With rev-vdW-DF2, we obtain for a sheet of WMo2S6 a CBM depth below vacuum of 4.34 eV.
Calculations on Ni6Ga2In in C2/m (on the lattice of Ni6Ga2Al) with r2SCAN meta-GGA yield a nearest-neighbor distance averaged over all atoms of 2.402 Å and an In-site bond length averaged over the 10 nearest neighbours of 2.518 Å.
Calculations on Ti5Co4Al in P4/mmm, #123 with WC (remark: doubtful) yield a DOS within ~0.2 eV of EF of 0.987 states/eV per atom and a spin polarization near EF of 13.39 %.
Calculations on Fe10SnGe in C2/m (on the lattice of Fe10SnPb) with DFT (PBEsol) yield a DOS within ~0.4 eV of EF of 0.905 states/eV per atom, a spin polarization near EF of -14.22 % and a largest single-site spin moment (m_max) of 2.481 Bohr magnetons.
With DFT (PBEsol), we obtain for Co5CuTi6 in Cmmm, #65 (-1% biaxial strain parallel to (100)) a mean atomic volume of 12.8 Å^3/atom.
Calculations on PbIn2SnO6 in R-3, #148 with r²SCAN+rVV10 (remark: doubtful) yield a hole effective mass (harmonic mean over directions) of 1.396 mₑ.
With HSE06 hybrid DFT, we obtain for MgZn4S4Te in I-4m2, #119 a calculated smallest direct gap of 2.336 eV.
With HSE06 hybrid DFT, we obtain for Ca2Mg2SiGe in Pmc21, #26 a calculated smallest direct gap of 0.361 eV and a median optical excitation energy of 2.726 eV.